{"compound": "C16H12BF4FeNO2", "space_group": "P-1, triclinic", "method": "r²SCAN+rVV10", "electron band mass [m_0]": 36.00}